First-principles data

## alpha-quartz SiO2 (space group P3221), interstitial H, net spin 1 μB at charge 0 and 0 μB at charge -1
HSE06 + one-dimensional multiphonon theory results
remark: one charge is never the lowest (negative U); one vibration describes it poorly; from an extrapolated curve; other routes probably dominate; such values missed their lab check badly, and real capture can be far faster
direct multiphonon-emission cross section for valence-band hole capture at 300 K, q = -1: 2.1e-20 cm²
direct multiphonon-emission cross section for valence-band hole capture at 150 K, q = -1: 2.5e-20 cm²
direct multiphonon-emission cross section for valence-band hole capture at 450 K, q = -1: 3.5e-20 cm²
hole capture coefficient Cp at 300 K by direct multiphonon capture, initial charge state -1: 1.2e-13 cm³/s
thermal activation energy of σp near 300 K, hole capture by the defect in charge state -1: 0.01 eV

## pristine platinum (111) surface, one impact of a neutral 6.8 eV Xe atom, angle to normal: 30°, impact parameters: 1.38 Å and 1.86 Å (two top-layer Pt atoms), slab temperature: 0 K
r2SCAN molecular dynamics results
remark: one trajectory, not a mean
final Ek(remaining atoms) at t = 399 fs: 1.22 eV
final potential energy gain after 399 fs: 1.38 eV
accumulated damping loss E_damp to the surrounding solid at the last time step (t = 399 fs): 0.82 eV

## pristine α-Al2O3(0001), ordered monolayer of the thiol C6HF5S (R-SH → RS* + H*, R = pentafluorophenyl, H* on a surface anion), coverage 3.41 molecules nm⁻², 2 per surface cell
optB88-vdW on rev-vdW-DF2 geometries results
remark: not checked against measurements
SAM formation energy per molecule vs the unfunctionalized surface and gas-phase precursor (negative if exothermic): -2.12 eV

## elementary step *Ti(NH2)I3 → *Ti(HI)(NH)I2 on the N/Ti-terminated (100) surface of TiN
harmonic transition-state theory on RPBE//rev-vdW-DF2 results
decadic logarithm of the forward rate coefficient in s⁻¹ at 200 °C: -10.2
decadic logarithm of the forward rate coefficient in s⁻¹ at 300 °C: -5.9
decadic logarithm of the forward rate coefficient in s⁻¹ at 400 °C: -2.9
lg(k_rev/s⁻¹) at 300 °C: 10.6

## gas-phase dissociative ionization e⁻ + MoCp2Me2 → MoCpMe2 + Cp⁺ + 2 e⁻
B2GP-PLYP-D3(BJ)//ωB97X-D3(BJ) results
remark: not checked against measurements; a ground state's spin is unsure
0 K thermochemical limit for the reaction: 12.40 eV

## bare Ru(0001), reaction Ru(tmm)(CO)3 → Ru(tmm)(CO)2* + CO* (Ru(tmm)(CO)3 = tricarbonyl(trimethylenemethane)ruthenium) at a full inhibitor layer of acetylacetone (enol) (bound by Hacac → C5H7O2* + ½ H2; 2.5 per nm²), 1.57 nm² cell, gas at 10 Pa
transition-state theory on r2SCAN+rVV10 results
remark: not checked against measurements; from a constrained structure, not a true saddle; the inhibitors move aside, over an unknown barrier; the top may be a constrained point on the way into the layer; with estimated vibrations
log10 of the site-normalised net rate (s⁻¹) at 150 °C, parallel reactions not considered: -3.7
log10 of the site-normalised net rate (s⁻¹) at 250 °C, parallel reactions not considered: -3.2
log10 of the site-normalised net rate (s⁻¹) at 350 °C, parallel reactions not considered: -2.8

## Ga–N bond-breaking reaction of the GaN model cluster Ga(OH)2(H2O)-NHGa(OH)2(H2O) with AcOH in water, 3 added explicit waters, c(etchant) = 1 mol/L, via initial addition of the new group to the metal
B3LYP-D4/C-PCM results
remark: this method missed its lab check; the metal has fewer neighbors than in many solids, so may react far more easily than its film; the metal may hold too few waters; ωB97M-V's barriers on metals are below measured ones; forms with a further bridge, which can be much lower, were left out
Gibbs free energy at 25 °C of the upper point relative to the lower point (points taken from the ωB97M-V barrier): 44.4 kJ/mol

## H at an interstitial site in amorphous In-Ga-Zn oxide (In:Ga:Zn = 4:1:1 at. ratio), charge -1, H bonded to an O whose In neighbours lie at 2.04 and 2.10 Å, next O at 1.43 Å from the H
DFT (r2SCAN) results
remark: a learned potential made the glass; this method's wavenumbers just missed their lab check
harmonic vibrational frequency of the O-H stretch: 2516 cm⁻¹
oxygen–hydrogen bond length: 1.025 Å
net atomic charge of H from Bader analysis: 0.63 e

## non-crystalline In–Ga–Zn oxide with [In]:[Ga]:[Zn] = 3:1:1, O atom (bonded to 3 In and 1 Ga; 2.60 Å from the defect) at an O vacancy (charge 0; the missing O was bonded to 2 In and 1 Zn; nearest metals In at 2.0 Å, Zn at 2.1 Å, In at 2.6 Å, In at 2.7 Å and Ga at 3.4 Å)
DFT (r2SCAN) results
remark: not checked against measurements; a learned potential made the glass; it may ionize in a larger cell; with the core hole its sign may differ
initial-state O 1s core-level binding energy shift relative to the O average in the defect-free film: 0.98 eV
initial-state O 1s core-level shift (CLS) from the same atom's binding energy in the pristine structure: 0.10 eV

## a-InGaO (In:Ga = 1:5), In atom (with a share of the trapped electrons; neighbours O at 2.23, 2.43, 2.44 and 2.44 Å; nearest metal Ga at 3.04 Å; 2.01 Å from the defect) at an O vacancy holding one H (charge -1; as H on metal; the missing O was bonded to 1 In and 2 Ga; nearest metals Ga at 1.9 Å, In at 2.0 Å, Ga at 2.4 Å, Ga at 3.4 Å and Ga at 3.6 Å)
HSE06 ΔSCF on r2SCAN geometries results
remark: not checked against measurements; a learned potential made the glass; metals trap two of the electrons, and in HSE06 such forms are almost never as stable as charge +1; without the cell's charged background, about 0.2 eV higher per unit of positive charge
ΔBE(In 3d) relative to the In mean in the defect-free film: -0.70 eV

## CoSi2 (space group Fm-3m), free-standing 1.13 nm thick (110) film, 6 atomic layers, with 5 O atoms/nm² adsorbed in an ordered layer on the top face, 300 K, current along [001]
DFT (r2SCAN) results
remark: not checked against measurements
ballistic electrical conductance per unit transverse length: 6.01 G₀/nm
area-normalized ballistic conductance: 0.413 ×10¹⁵ S/m²
per-area ballistic conductance ratio (G/A)/(G/A)_bulk: 0.521
conductivity normalised by its bulk value at the same constant τ: 0.244
ballistic conductance normalised by that of the bare film for the same transport direction: 1.10

## gaseous OsBr4, name: osmium tetrabromide
ωB97M-V//ωB97X-D3(BJ) results
remark: a ground state's spin is unsure
energy change on structural relaxation of the cation after vertical ionization: -0.08 eV
energy change of the anion on relaxation from the neutral geometry: -1.36 eV

## reduced-density amorphous InGaZnO4 (ρ = 5.53 g cm⁻³), In atom (neighbours O at 2.14, 2.14, 2.19, 2.31 and 2.38 Å; H at 1.81 Å; nearest metal Zn at 3.17 Å; 1.81 Å from the defect) at interstitial H (charge -1; as H on metal; nearest metals In at 1.8 Å, In at 2.0 Å, In at 3.3 Å, Zn at 3.4 Å and Ga at 3.4 Å)
DFT (r2SCAN) results
remark: such values missed their lab check, which had only other elements; a learned potential made the glass; usually not the lowest form at this charge
quadrupole coupling constant C_Q of ¹¹⁵In: -154 MHz
ηQ: 0.30

## gas-phase dissociative ionization e⁻ + HfH(NMe2)2 → Hf(NMe2)2⁺ + H + 2 e⁻
B2GP-PLYP-D3(BJ)//ωB97X-D3(BJ) results
remark: not checked against measurements
0 K thermochemical limit for the reaction: 8.62 eV

## TiSi2 (space group Fddd), 0.2 at.% excess Ti, with a the shortest axis and c the longest
PBEsol + dilute-defect thermodynamics results
remark: the same calculation in r2SCAN missed its lab check on diffusion in compounds
effective activation energy for diffusion via Si vacancies along the b axis at 300 °C (formation + migration): 2.38 eV
effective activation energy for diffusion via Ti vacancies along the b axis at 300 °C (formation + migration): 8.05 eV
Ea^eff (Si_i, b axis, 300 °C), formation + migration: 3.67 eV
Ea^eff (Ti_i, b axis, 300 °C), formation + migration: 3.44 eV

## amorphous Ta2O5 with 4.7×10¹⁴ OH/cm², (cyclopentadienyl)trimethoxohafnium adsorbed, slab cell with a surface area of 1.27 nm²
transition-state theory on optB88-vdW//r2SCAN+rVV10 results
remark: not checked against measurements; includes a rearrangement of the surface; one patch of a glass that a learned potential made; the slab has a lower form
activation energy for molecular desorption from the Arrhenius equation at 250 °C: 2.03 eV
common logarithm of k_des in s⁻¹ for the molecularly adsorbed species leaving intact at 150 °C: 0.3
common logarithm of k_des in s⁻¹ for the molecularly adsorbed species leaving intact at 250 °C: 4.9
common logarithm of k_des in s⁻¹ for the molecularly adsorbed species leaving intact at 350 °C: 8.1
common logarithm of k_des in s⁻¹ for the molecularly adsorbed species leaving intact at 450 °C: 10.3

## elementary step SiFI* → SiI* + F* on the Ni-terminated (100) surface of δ-Ni2Si (axes b < a < c)
r2SCAN+rVV10//rev-vdW-DF2 results
remark: not checked against measurements; an adsorbate has partly split; a bond is so stretched that an adsorbate may be little more than its pieces
reaction energy for separately adsorbed reactants and products: 0.87 eV

## the gas-phase dissociative electron attachment e⁻ + TaF4(NHtBu) → TaF3(NHtBu)⁻ + F
r2SCAN-D4//ωB97X-D3(BJ) results
remark: not checked against measurements
0 K thermochemical limit for the reaction: 5.10 eV

## freestanding (101)-oriented HfO2 thin film 12 cation layers thick, cut from the ferroelectric orthorhombic Pca2_1 phase, Ps along c, 1 × (F⁻ adsorbed on the + face, F replacing O on the − face) per cell of area 36 Å²
r2SCAN+rVV10 results
remark: not checked against measurements
mean bond length in cation plane 7 from the P+ surface: 2.131 Å
mean bond length in cation plane 8 from the P+ surface: 2.130 Å
mean bond length in cation plane 9 from the P+ surface: 2.128 Å
mean bond length in cation plane 10 from the P+ surface: 2.129 Å
mean bond length in cation plane 11 from the P+ surface: 2.127 Å
mean bond length in cation plane 12 from the P+ surface: 2.046 Å

## bilayer of GaSe-type In2SSe (S-In-In-Se from the bottom) on InSe in AbbA AbbA stacking, registry given bottom first, anions in caps, strained to a shared lattice constant a
optB86b-vdW results
remark: not checked against measurements
Δφ (electrostatic potential in vacuum, above minus below): 240.7 mV

## gallium nitride, pair made of Sn at the Ga position and the H interstitial, charge 0, Cs symmetry, local vibrational mode: the 3rd highest of 3
HSE06 at r2SCAN's lattice results
vibrational wavenumber in the harmonic approximation using a cell with 72 sites and a single k point: 1190 cm⁻¹

## am-In2O3, In atom (bonded to 5 O; to 6 O without the defect; 2.47 Å from the defect) at an O vacancy (charge +2; the missing O was bonded to 4 In; nearest metals In at 2.3 Å, In at 2.5 Å, In at 2.5 Å, In at 2.6 Å and In at 3.1 Å)
DFT (r2SCAN) results
remark: not checked against measurements; a learned potential made the glass; without the cell's charged background, about 0.2 eV higher per unit of positive charge; with the core hole its sign may differ
initial-state In 1s core-level binding energy shift relative to the In average in the defect-free film: 0.45 eV
initial-state In 1s core-level shift (CLS) from the same atom's binding energy in the pristine structure: 0.41 eV

## bulk GaAs (F-43m) in which 3.12% of the arsenic sites are occupied by carbon (impurity density 6.9×10²⁰ cm⁻³), periodic neutral impurities, r2SCAN lattice of the undoped host, spin-orbit coupling neglected
DFT (r2SCAN) results
remark: the same calculation in HSE06 missed its lab check
calculated ΔEg (undoped host, same hole density, jellium background): 0.006 eV
shift of the absorption edge to higher energy in the dopant-free host with the same number of holes in jellium: 0.422 eV
m*_opt (undoped host + jellium, same hole concentration): 0.411 m_0
unscreened plasmon energy of the undoped host at matched hole density in a homogeneous neutralizing background: 1.52 eV

## [Au(NH3)4]3+ in water, SP-4 geometry, singlet spin state
B3LYP-D4/C-PCM with no outer waters results
gold–ammonia bond length: 2.055 Å

## perovskite BaTiO3 with 3 Zr for Ti in 8 formula units, one quasi-random cell, stress-free, space group Cm, pseudocubic axes a ≤ b ≤ c, single domain at 0 K and fixed strain
DFT-PBEsol results
remark: the same calculation in r2SCAN+rVV10 missed its lab check; the cell is polar, so this may be a frozen ferroelectric's response
min. principal dielectric constant (static): 45.1
median eigenvalue of the static permittivity tensor εs: 56.6
largest principal zero-frequency dielectric constant: 61.0

## aqueous Si-O scission with HF2⁻ as the etching species (Si(OH)3-OSi(OH)3 cluster for SiO2), 4 additional explicit waters, etchant concentration 1 mol/L, associative mechanism, alternative to the lowest-energy path located
r2SCAN-D4/SMD//B3LYP-D4 results
remark: this method missed its lab check
Gibbs free energy barrier at 25 °C (largest rise from the reactants or any preceding minimum): 43.9 kJ/mol

## Mo3B2 (space group P4/mbm)
RPBE//rev-vdW-DF2 results
remark: not checked against measurements
formation free energy at 200 °C including harmonic vibrational contributions: -0.402 eV per atom
formation free energy at 300 °C including harmonic vibrational contributions: -0.404 eV per atom
formation free energy at 400 °C including harmonic vibrational contributions: -0.406 eV per atom

## pentatungsten trisilicide (space group I4/mcm), jump of one matrix silicon atom into an adjacent vacant silicon site, 2.47 Å hop between equivalent Si 4a sites, jump vector (0, 0, -0.5) in fractional coordinates
RPBE + a wind-force scattering model results
remark: the same calculation in r2SCAN missed its lab check; its sign is often wrong in transition metals
electron-wind coefficient K = Z*_wind ρ for current along the jump (negative for a push along the electron flow): 24 uOhm cm

## polar o-Hf0.5Zr0.5O2 with 6.25% of the cations replaced by Ce, Hf15Zr15Ce2O64 SQS supercell, one configuration, matched to the polar phase's (111) plane at -1% biaxial strain, own lowest-energy orientation
HSE06 on r2SCAN+rVV10 geometries results
remark: not checked against measurements
calculated bandgap energy (counting any defect levels): 4.04 eV

## hydroxylated monoclinic ZrO2(-111), with 4.5 bridging OH per nm², reacted HF (split into F (on Zr) and H (on O)), coverage 0.75 per nm²
r2SCAN on r2SCAN+rVV10 geometries results
remark: other products may be lower
vacuum level (VL) shift due to the adsorbate, referenced to the adsorbate-free surface: 0.09 eV

## LiGe (space group I41/amd), r2SCAN-relaxed structure
HSE06 + Boltzmann transport with a constant mean free path results
remark: not checked against measurements
orbital MR (B ⊥ I, Bλ = 100 T nm, three-axis average): 3.4 %
orbital MR (B ⊥ I, Bλ = 1000 T nm, three-axis average): 76 %
three-axis-averaged longitudinal orbital magnetoresistance at Bλ = 100 T·nm: 1.8 %
three-axis-averaged longitudinal orbital magnetoresistance at Bλ = 1000 T·nm: 31 %

## O at an interstitial site in amorphous In-Ga-Zn oxide (In:Ga:Zn = 5:1:6 at. ratio), at a site where it rests at charge 0 as a peroxide ion, with O bonded to In at 2.24 Å, In at 2.31 Å, Zn at 2.42 Å, and O bonded to In at 2.20 Å, In at 2.31 Å, In at 2.35 Å, Fermi level at the conduction band minimum, against ½O2
DFT (r2SCAN) results
remark: a learned potential made the glass; not checked against measurements, and a related check on crystals missed; one site in one model
defect formation energy E^f[X^q] for q = 0: 0.08 eV
defect formation energy E^f[X^q] for q = -2: -0.97 eV